hybrid DFT (HSE06) gives wurtzite gallium(III) arsenide (sheared by +3.6% between the [0001] and [1$\bar{1}$00] axes) a calculated band gap of 1.3 eV. Experimentally, unstrained GaAs (F-43m) has a band gap of 1.43 eV (bulk).

MACE-MPA-0 (machine-learned potential) predicts that Cu$_{3}$Ag$_{2}$Zn in Cmmm (remark: doubtful: it relaxed to a cell whose proportions differ from the given one's by over 8%) has a volume of 14 Å³/atom.

hybrid DFT (HSE06) gives In$_{4}$Al$_{2}$Sb$_{3}$As$_{3}$ in P$\bar{4}$m2 a calculated band gap of 0.4 eV.

PET-MAD-S 1.6 (machine-learned potential) gives Ag9Au in Pmmm a volume of 17 Å³/atom.

optPBE-vdW gives Pt$_{4}$Rh in I4/m a volume of 16 Å³/atom.

hybrid DFT (HSE06) predicts that CuAuInAlTe4 in I-4 (+1.6% biaxial strain in the (110) plane) has a calculated smallest direct gap of 0.651 eV, an energy relative to the unstrained cell of 4.381 meV/atom and a mean in-plane stress, positive in tension of 1.436 GPa.

HSE06+D3(BJ) predicts that TaMo$_{3}$S$_{5}$Te$_{3}$ in Pm has a calculated band gap of 0.0 eV.

DFT (r2SCAN) predicts that Ba$_{2}$InTe$_{4}$ in P2$_{1}$/m has a density of states within about 0.4 eV of the Fermi level of 0.075 states/eV per atom.

HSE06+D3(BJ) predicts that C2H6Cd in P21/c has a mean electron mass of 0.80 m_e.

AM05 predicts that Tl$_{2}$Al$_{2}$Se$_{3}$S in Pm has a calculated smallest direct gap of 2.365 eV.

hybrid DFT (HSE06) predicts that KAgCl$_{3}$ in R$\bar{3}$c (under biaxial strain of -0.8% in the (0001) plane) has a calculated band gap of 0.0 eV.

DFT (r2SCAN) predicts that Fe$_{4}$Pd$_{3}$Ni in I4/mmm has a net moment of 1.7 μB/atom.